HSE06 gives Al4Cu3Ru (Cmmm, #65) a near-Fermi-level density of states (DOS, window half-width ≈ 0.2 eV) of 0.249 states/eV per atom.